{"formula": "AcVO₄", "sg": "P2₁/c", "xc": "Boltzmann equation in r2SCAN", "proportion of κ_L due to wave-like phonon tunnelling at 600 K (Boltzmann equation, r2SCAN) [%]": 40.00, "max-to-min anisotropy ratio of the phonon thermal conductivity at 600 K from r²SCAN BTE calculations": 1.11, "r2SCAN BTE phonon thermal conductivity κ_ph in the direction of poorest heat conduction at 600 K [W m⁻¹ K⁻¹]": 1.14, "average phonon linewidth-to-frequency ratio at 600 K from the Boltzmann transport equation with r2SCAN [%]": 6.60, "Tr(κ_L)/3 (r2SCAN, T = 600 K) [W m⁻¹ K⁻¹]": 1.2}